Computed values

Compound & System & Functional & Remark & Result \\
\hline
atomic N adlayer on Ni/Si-terminated NiSi(111) & cell cross-section 1.16 nm^2 & rev-vdW-DF2 & not checked against measurements; the surface itself rearranges & mean reaction energy per adsorbate for forming the adlayer from N2(g), at 5.2 nm⁻² -0.68 eV; mean reaction energy per adsorbate for forming the adlayer from N2(g), at 10.4 nm⁻² -0.67 eV; mean reaction energy per adsorbate for forming the adlayer from N2(g), at 15.5 nm⁻² -0.43 eV \\
a-Si3N4 with an areal density of 4.3 per nm² for NH2 and 4.3 per nm² for NH & trichloro(cyclopentadienyl)hafnium adsorbed on a full inhibitor layer of acetylacetone (enol) (bound by Hacac + NH2* → C5H7O2* + NH3; 3.4 per nm²), less one molecule per cell,, surface cell area 1.16 nm², p = 10 Pa & transition-state theory on HSE06-D3(BJ)//r2SCAN+rVV10 & not checked against measurements; one patch of a glass that a learned potential made; the slab has a lower form; with estimated vibrations & log10 of the equilibrium fractional coverage by the intact molecule at 250 °C, ignoring reactions -7.4 \\